Simulation summary

Within optB88-vdW//rev-vdW-DF2, RhCl(PF₃)₂_ads + AlH₃_ads → Rh(PF₃)₂_ads + AlH₃Cl_ads over Rh(111) (remark: the same calculation in rev-vdW-DF2 missed its lab check) is found to have an activation barrier from the separately adsorbed reactants of 0.35 eV.
the reaction Mo(CH2CHCH2)Cp(CO)2* + O* → MoCp(CO)2* + CH2CH(CH2)O* on Mo(321) was studied in RPBE//rev-vdW-DF2 (remark: the barrier may be far too high, as the path may not begin at the reactant's lowest pose; only an estimate, as no saddle converged), where its activation barrier from the separately adsorbed reactants equals 2.50 eV.
the reaction Ru(C6H6)(chd)* + O* → Ru(cyclo[CH2CHCHCHCHCH])(C6H6)* + OH* on Ru(0001) precovered with 7.5 O per nm² (1.59 nm² cell, chd: 1,3-cyclohexadiene) was studied in rev-vdW-DF2 (remark: this method missed its lab check on clean surfaces' barriers), where its activation barrier from the separately adsorbed reactants equals 1.46 eV.
acac(ads) + H₂O(ads) → Hacac(ads) + OH(ads) on Ir(211) (Hacac: acetylacetone (enol), acac: acetylacetonate) was studied in rev-vdW-DF2 (remark: this method missed its lab check), where its activation barrier from the separately adsorbed reactants equals 0.28 eV.